Formula, Space group, Case, Functional, Remark, Result
Na₂CdSe₂O₆, R3̄m, -, LDA, -, theoretical electronic band gap 3.82 eV
Ir₇Pt, Cmmm, -2.4% biaxial strain in the (010) plane, PET-OMAD-S (machine-learned potential), -, total energy per atom referenced to zero strain 38.58 meV per atom; mean in-plane stress (negative in compression) -19.12 GPa
Y2FeCo3B4, C222, +2.4% uniaxial strain along [001], PBEsol, -, electronic density of states near the Fermi level (within about 0.2 eV) 0.400 states/eV per atom; total energy per atom referenced to zero strain 6.732 meV per atom; uniaxial stress (tension positive) 7.941 GPa
HfNb₂TiO₈, Pm, -2.4% uniaxial strain along [100], SevenNet-0 (machine-learned potential), -, total energy per atom referenced to zero strain 2.026 meV per atom; uniaxial stress (tension positive) -2.131 GPa
Sn₃ZnO₄, C2/m, -, PBE0, -, theoretical Eg^dir 2.229 eV
Hf, P6/mmm, -, PET-OMat-S (machine-learned potential), -, lowest zone-centre optic mode frequency (negative when imaginary) 49.24 cm^-1
ordered Sn₀.₅Si₀.₅C, P4̄m2, -1.6% uniaxial strain along [100], PBE, -, me* 0.31 mₑ
Cr₃AgN, P4̄m2, -, r²SCAN, -, electronic density of states near the Fermi level (within about 0.4 eV) 0.420 states/eV per atom; largest local magnetic moment (spin contribution) 2.728 μB
NbSSe, -, "freestanding sheet, +0.75% biaxial strain in its plane", WC+SOC, -, electronic density of states near the Fermi level (within about 0.2 eV) 0.935 states/eV per atom
TaNb₂P₃, I4/mmm, -, SevenNet-l3i5 (machine-learned potential), doubtful: it relaxed to a cell whose proportions differ from the given one's by over 8%, modulus of rigidity (Hill average) 44.63 GPa; Young's modulus (Voigt–Reuss–Hill average) 121.0 GPa; elastic modulus C11 225.9 GPa; elastic modulus C12 167.0 GPa; elastic modulus C13 113.5 GPa; elastic modulus C33 128.0 GPa
B₂NP, R3m, -1% biaxial strain in the (0001) plane, B3LYP, -, theoretical Eg^dir 2.985 eV
Hf2TiP2O, I4/mmm, -, r²SCAN, -, electronic density of states near the Fermi level (within about 0.2 eV) 0.680 states/eV per atom
AgAlSe2, Pm, -, r²SCAN, doubtful: it includes the strain energy of another functional's geometry, heat of formation -0.27 eV per atom
Nb2O5, Pmmn, -1.2% biaxial strain in the (001) plane, PBE, -, longest O bond length in the first coordination shell 2.203 Å; strain along the (001) plane normal 0.898 %
LiBeAs, P4/nmm, -, PET-OMat-S (machine-learned potential), -, heat of formation -0.49 eV per atom
FePtCo, Imm2, -, PBE+rVV10L, -, theoretical electronic band gap 0.00 eV